Calculated properties

Q: What does SevenNet-0 (machine-learned potential) give for CdMn<sub>3</sub>Te<sub>4</sub> (space group P-3m1) (remark: not the ground state)?
A: The lowest optical-branch frequency at the BZ center (negative for an imaginary mode) is 21.78 cm-1.

Q: What does PET-OMat-S (machine-learned potential) give for RuNi<sub>3</sub>Si<sub>8</sub> (space group C2/m)?
A: The lowest optical-branch frequency at the BZ center (negative for an imaginary mode) is 89.57 cm-1.

Q: What does PBEsol give for In4Sb3P (space group P-43m)?
A: The lowest optical-branch frequency at the BZ center (negative for an imaginary mode) is 40.67 cm-1.

Task: estimate the PBE result for Sn3S2Te (space group P-3m1).
Answer: lowest optical-branch frequency at the BZ center (negative for an imaginary mode) -59.78 cm-1

Q: What does SevenNet-l3i5 (machine-learned potential) give for ordered CaTi<sub>0.5</sub>Zr<sub>0.5</sub>O<sub>3</sub> (space group P4/mcc)?
A: The lowest optical-branch frequency at the BZ center (negative for an imaginary mode) is -230.4 cm-1.

Task: estimate the PBE+D3(BJ) result for FeOCl-type titanium nitride bromide (biaxial ε<sub>∥</sub> = +0.75%, (001) plane).
Answer: lowest optical-branch frequency at the BZ center (negative for an imaginary mode) 69.48 cm-1

Task: estimate the PBEsol result for an atomically thin sheet of niobium ditelluride.
Answer: lowest optical-branch frequency at the BZ center (negative for an imaginary mode) 92.72 cm-1

Task: estimate the WC result for an atomically thin sheet of gallium(II) sulfide (strained +2.4% along both in-plane axes).
Answer: lowest optical-branch frequency at the BZ center (negative for an imaginary mode) 66.23 cm-1

Task: estimate the PBEsol result for Sr<sub>2</sub>LaTaO<sub>6</sub> (space group Pmm2).
Answer: lowest optical-branch frequency at the BZ center (negative for an imaginary mode) -37.65 cm-1

Q: What does MACE-MPA-0 (machine-learned potential) give for As1 Br1 Hg2 (space group R-3m, rhombohedral)?
A: The lowest optical-branch frequency at the BZ center (negative for an imaginary mode) is -46.05 cm-1.

Task: estimate the LDA result for CuCl (space group P4/nmm).
Answer: lowest optical-branch frequency at the BZ center (negative for an imaginary mode) 81.60 cm-1

Task: estimate the MACE-MPA-0 (machine-learned potential) result for calcium orthogermanate (space group P2<sub>1</sub>/c).
Answer: lowest optical-branch frequency at the BZ center (negative for an imaginary mode) 59.62 cm-1

Task: estimate the EAM (force field) result for WCo<sub>2</sub>Cu (space group P3m1).
Answer: lowest optical-branch frequency at the BZ center (negative for an imaginary mode) 56.46 cm-1

Q: What does PBE give for an atomically thin sheet of niobium diselenide (strained +0.75% along both in-plane axes)?
A: The lowest optical-branch frequency at the BZ center (negative for an imaginary mode) is 122.0 cm-1.

Task: estimate the PET-OMat-S (machine-learned potential) result for Cu2NCl (space group C2).
Answer: lowest optical-branch frequency at the BZ center (negative for an imaginary mode) 81.13 cm-1

Task: estimate the PBEsol result for Li2ZnAl (space group Fm-3m).
Answer: lowest optical-branch frequency at the BZ center (negative for an imaginary mode) 136.0 cm-1

Q: What does PBEsol give for ordered Hf<sub>0.25</sub>Zr<sub>0.75</sub>O<sub>2</sub> (space group P-42m) ((001) plane strained biaxially by +2%, remaining dimensions unchanged)?
A: The lowest optical-branch frequency at the BZ center (negative for an imaginary mode) is 38.97 cm-1, the average high-frequency dielectric constant is 5.498, the n<sub>∞</sub> (orientational average) is 2.345 and the refractive index difference n<sub>e</sub> − n<sub>o</sub> is -0.169.

Q: What does rigid-ion Morse (force field) give for antifluorite lithia (biaxial ε<sub>∥</sub> = +2.4%, (110) plane)?
A: The lowest optical-branch frequency at the BZ center (negative for an imaginary mode) is 443.0 cm-1.

Q: What does vdW-DF-C09 give for L10 PtPd (biaxial ε<sub>∥</sub> = -0.5%, (001) plane)?
A: The lowest optical-branch frequency at the BZ center (negative for an imaginary mode) is 143.6 cm-1.

Q: What does PBEsol give for AgThCuS<sub>3</sub> (space group Cmcm)?
A: The lowest optical-branch frequency at the BZ center (negative for an imaginary mode) is 32.00 cm-1, the average high-frequency dielectric constant is 9.041 and the n<sub>∞</sub> (orientational average) is 3.007.

Q: What does PET-OMat-S (machine-learned potential) give for SnGe2Si3N8 (space group C2)?
A: The lowest optical-branch frequency at the BZ center (negative for an imaginary mode) is 138.8 cm-1.

Task: estimate the PBE result for RhAl3 (space group P4/mmm).
Answer: lowest optical-branch frequency at the BZ center (negative for an imaginary mode) 93.68 cm-1

Task: estimate the PBEsol result for Na<sub>4</sub>BN<sub>2</sub>Cl (space group P4/mmm).
Answer: lowest optical-branch frequency at the BZ center (negative for an imaginary mode) 90.13 cm-1

Task: estimate the r²SCAN result for mercuric telluride (space group P3<sub>2</sub>21) (biaxial ε<sub>∥</sub> = +0.75%, (0001) plane).
Answer: lowest optical-branch frequency at the BZ center (negative for an imaginary mode) 21.17 cm-1

Q: What does PBEsol give for Cs2PdI6 (space group Fm-3m) (-2% uniaxial strain along [110])?
A: The lowest optical-branch frequency at the BZ center (negative for an imaginary mode) is 26.61 cm-1.

Q: What does MACE-MPA-0 (machine-learned potential) give for Li<sub>2</sub>SbNbO<sub>6</sub> (space group Amm2)?
A: The lowest optical-branch frequency at the BZ center (negative for an imaginary mode) is 37.95 cm-1.

Task: estimate the PBE result for δ′-niobium mononitride (uniaxial strain ∥ [0001]: +1.6%).
Answer: lowest optical-branch frequency at the BZ center (negative for an imaginary mode) 165.2 cm-1

Task: estimate the PBEsol result for ordered In<sub>0.5</sub>Al<sub>0.5</sub>N (space group Cm).
Answer: lowest optical-branch frequency at the BZ center (negative for an imaginary mode) 91.27 cm-1

Task: estimate the PET-OMat-S (machine-learned potential) result for Cs<sub>4</sub>Cr<sub>2</sub>S<sub>5</sub> (space group Cm).
Answer: lowest optical-branch frequency at the BZ center (negative for an imaginary mode) 29.74 cm-1

Q: What does PBEsol give for GeSi<sub>2</sub> (space group I-4m2) ((001) plane strained biaxially by +1%, remaining dimensions unchanged)?
A: The lowest optical-branch frequency at the BZ center (negative for an imaginary mode) is 94.90 cm-1.

Task: estimate the LDA result for AgCu2Sn (space group P4/mmm).
Answer: lowest optical-branch frequency at the BZ center (negative for an imaginary mode) 42.02 cm-1

Task: estimate the r²SCAN result for NiAl<sub>2</sub> (space group Immm) (biaxial ε<sub>∥</sub> = -2.4%, (001) plane).
Answer: lowest optical-branch frequency at the BZ center (negative for an imaginary mode) 214.1 cm-1